Simulation summary

Crystal & Symmetry & Case & Functional & Remark & Result \\
\hline
amorphous SiO$_2$ with 4.1 OH per 100 Å² of surface & - & reaction O-H* + Hf(NMe2)4 → O-Hf(NMe2)3* + HNMe2 (Hf(NMe2)4 = tetrakis(dimethylamido)hafnium) at a full inhibitor layer of methanesulfonic acid (bound by MeSO3H + OH* → CH3SO3* + H2O; 3.4 per nm²), 1.45 nm² surface unit cell & ωB97M-V//r²SCAN+rVV10 & not checked against measurements; from a constrained structure, not a true saddle; one patch of a glass that a learned potential made; the slab has a lower form & TS energy relative to separated reactants 0.56 eV; reaction barrier from the adsorbed state 1.56 eV \\
formation of the GeClI⁺/Cl⁻ ion pair in electron collisions with free GeCl$_2$I molecules & - & - & r²SCAN-D4//ωB97X-D3(BJ) & not checked against measurements & thermodynamic threshold (T = 0 K) 8.00 eV \\
an adlayer of SiF on Mo(321) & - & 1.11 nm² cell & optB88-vdW//rev-vdW-DF2 & - & ΔE$_f$ per adsorbate at θ = 0.9 nm⁻² (ref. HF(g), SiH$_4$(g), H$_2$(g)) -2.91 eV; ΔE$_f$ per adsorbate at θ = 3.6 nm⁻² (ref. HF(g), SiH$_4$(g), H$_2$(g)) -2.78 eV; ΔE$_f$ per adsorbate at θ = 5.4 nm⁻² (ref. HF(g), SiH$_4$(g), H$_2$(g)) -2.70 eV; ΔE$_f$ per adsorbate at θ = 7.2 nm⁻² (ref. HF(g), SiH$_4$(g), H$_2$(g)) -2.57 eV; ΔE$_f$ per adsorbate at θ = 9.0 nm⁻² (ref. HF(g), SiH$_4$(g), H$_2$(g)) -2.48 eV; ΔE$_f$ per adsorbate at θ = 10.8 nm⁻² (ref. HF(g), SiH$_4$(g), H$_2$(g)) -2.39 eV \\
pristine monoclinic HfO$_2$(001) & - & etch step CH3F(g) → CH3 (on 1 O) + F (on 2 Hf) (CH3F breaking its C-F bond), surface unit cell of 1.06 nm² & r²SCAN+rVV10 & not checked against measurements; the surface is metastable, as it has a lower form & energy barrier from the adsorbed state 1.22 eV; TS energy relative to separated reactants 0.27 eV; transition-state energy relative to the final state, E$_{TS}$ − E$_{FS}$ 3.08 eV \\
a 4-layer stack of H-MoTe2 in AbA CaC AbA BcB stacking & - & sites lettered from the bottom, anions in capitals & rev-vdW-DF2 & not checked against measurements & mean electrostatic potential at the atomic positions in layer 2 referenced to that in layer 1 (bottom layer counted first) 62.7 mV; mean electrostatic potential at the atomic positions in layer 3 referenced to that in layer 2 (bottom layer counted first) -55.4 mV; mean electrostatic potential at the atomic positions in layer 4 referenced to that in layer 3 (bottom layer counted first) -65.6 mV \\
reaction CoCp(CO)* → Co(Cp)* + CO* on Co/Si-terminated CoSi2(110) & - & - & rev-vdW-DF2 & this method puts whole depositions too far uphill & energy of reaction with all species adsorbed separately -0.50 eV \\
gas-phase reaction e + RhCl(OH) → OH⁺ + RhCl + 2e & - & - & ωB97M-V//ωB97X-D3(BJ) & not checked against measurements & thermodynamic threshold (T = 0 K) 15.89 eV \\
short-circuited SrRuO$_3$/BaTiO$_3$/SrRuO$_3$ (001) capacitor with a tetragonal P4mm film and SrO-terminated electrodes & - & 17 cation planes thick, ending in TiO2, cubic perovskite SrRuO3 strained to fit the film, abrupt single-domain model, with Zr in place of all the outermost cations at its top interface, at the bottom electrode & PBEsol on r²SCAN+rVV10 geometries & the same calculation in r2SCAN+rVV10 missed its lab check; a band edge is near the Fermi level in r2SCAN+rVV10, so carriers may spill into the film; includes any change in the interface's bonding & Φ$_n$(P away from electrode) − Φ$_n$(P toward electrode) 0.84 eV \\
amorphous In-Zn oxide (In:Zn = 1:1) & - & O atom (bonded to 2 In and 2 Zn at 1.90 to 2.21 Å), defect-free, quenched sample 4 & HSE06 on r²SCAN geometries & such values missed their lab check; a learned potential made the glass & ¹⁷O NMR quadrupolar coupling parameter C_Q -0.86 MHz \\
wurtzite ZnO with Mg on 50% of the cation sites & - & (0001) film at 0% biaxial strain, one quasi-random Zn24Mg24O48 cell & HSE06 on r²SCAN+rVV10 geometries & this method missed its lab check & calculated band gap (counting any defect levels) 3.71 eV \\
sublimation 1/2 Ga2(dmae)2(Me)4(s) → GaC6H16NO(g) & - & molecular crystal, space group Pna21, hypothetical packing copied from the In analogue & r²SCAN+rVV10//rev-vdW-DF2 & the same calculation in rev-vdW-DF2 missed its lab check on differences between like compounds & sublimation energy excluding zero-point and thermal contributions 114.0 kJ/mol; subl. enthalpy (298 K) 109.1 kJ/mol \\
Si(111) with one H bonded to every outermost Si atom & - & etch step (*Si)3SiH + CF2(g) → (*Si)2SiH-CF2-*Si (CF2 inserting into the Si-Si back bond), surface unit cell of 1.15 nm² & r²SCAN+rVV10 & not checked against measurements & E$_{ads}$ before reaction (negative = bound) -0.12 eV; reaction energy with the separated reactants as the zero of energy -1.23 eV \\
rutile tin dioxide & - & Sn-site Gd (Gd$_\text{Sn}$), each chemical potential set to the energy per atom of the pure element & HSE06 & a lower state may be missing; the guest's 4f shell is frozen; not checked against measurements & formation energy with the Fermi level at midgap -2.32 eV; equilibrium charge state for a mid-gap Fermi level -1 e; formation energy at the VBM for charge state +1 -1.66 eV; formation energy at the VBM for charge state 0 -1.42 eV; formation energy at the VBM for charge state -1 -0.89 eV \\
gas-phase dissociation HfCp2H2 → HfCp2H + H & - & - & PBE0-D3(BJ)//ωB97X-D3(BJ) & not checked against measurements & dissociation energy at 0 K 3.00 eV \\
TiN & Fm-3m & free-standing 1.19 nm diameter [100] nanowire, 50 atoms per repeat, as Ti25N25 & r2SCAN & this method missed its lab check on elements' work functions & electron work function 2.75 eV \\
ZnEt2 adsorbed on β-Si3N4(0001) with 6.0 NH2 and 6.0 NH per nm² & - & coverage 0.67 × 10¹⁴ cm⁻², molecular state & rev-vdW-DF2//r²SCAN+rVV10 & not checked against measurements & adsorption energy (negative if bound) -0.52 eV \\
4H-silicon carbide & P6$_3$mc, #186 & Si self-interstitial (Si$_\text{i}$), spin-polarized, total moment 0 μB at charge state +4 and 1 μB at charge state +3, not the lowest-energy structure but a metastable one at charge state +4 & r2SCAN & one charge is never the lowest (negative U); one charge would lose its carrier to a band; such barriers missed their lab check, and real ones can be far lower & classical h⁺ capture barrier (CCD curve crossing, q$_{initial}$ = +3) 0.35 eV; Marcus-theory energy barrier to hole capture, initial charge +3 0.35 eV \\
gaseous Ru(C6H6)(tmm) & - & tmm: trimethylenemethane & PBE0-D3(BJ) & - & permanent dipole moment 2.10 D; HOMO energy (E$_{HOMO}$) -5.80 eV; calculated HOMO-LUMO gap (E$_{LUMO}$ − E$_{HOMO}$) 5.52 eV; vibrational energy at 0 K 500.6 kJ/mol; standard molar entropy S°_m(298 K) 390 J/(mol K) \\
gas-phase electron-impact dissociative ionization Ni(O)H + e⁻ → H⁺ + NiO + 2e⁻ & - & - & ωB97M-V//ωB97X-D3(BJ) & not checked against measurements; a ground state's spin is unsure & thermodynamic threshold (T = 0 K) 15.62 eV \\
aqueous conversion of [MoF3(OH)(H2O)2] (distorted octahedral, triplet) to [MoF3(OH)(H2O)] (trigonal bipyramidal, triplet) & - & balancing H2O in the liquid state & ωB97M-V/SMD//B3LYP-D4 with no outer waters & not checked against measurements & standard free energy change ΔG° at 25 °C 25.4 kJ/mol \\
tetragonal (P42/nmc) Hf0.5Zr0.5O2 with La on 6.25% of the cation sites and compensating vacancies on 1.56% of the O sites & - & clamped to the polar phase's (111) plane at +1% biaxial strain, in its own lowest orientation, one quasi-random Hf15Zr15La2O63 cell & LDA & the same calculation in r2SCAN+rVV10 missed its lab check; the tetragonal cell is distorted, and is tetragonal only on average & energy difference from the polar Pca2_1 film, E − E$_{film}$(Pca2_1) 5.1 meV per formula unit \\
interstitial H in a stack of monoclinic HfO$_2$(001) sandwiched between TaC(001) electrodes & - & defect in the m-HfO$_2$ layer, 9.1 Å away from the electrode's terminating plane at interface 1, at a density of 7.5 × 10¹³ cm⁻² & HSE06 & one site in one model; only one void was searched; not checked against measurements & E$_{form}$ (E$_F$ = electrode Fermi level, μ referenced to molecular H$_2$) 0.72 eV \\
Al on Si's site in a stack of amorphous SiO2 between Ru(0001) electrodes with 1.1 more O per nm² & - & 5.0 Å from the electrode's outer plane at interface 1, in the amorphous SiO2, at a site bonded to 4 O, 10.5×10¹³ per cm² & HSE06 & one site in one model; includes another atom's leaving its site; run without spin & defect-to-electrode electron transfer (Bader charge analysis) -0.67; Al–O bond length, the shortest bond of the Al atom 1.68 Å; net atomic charge of Al from Bader analysis 2.57 e \\
aqueous [ZrCl5(H2O)]⁻ & - & octahedral, singlet & ωB97M-V/SMD//B3LYP-D4 with 12 explicit outer waters & - & total IAO charge of the explicit outer hydration shell 0.05 e \\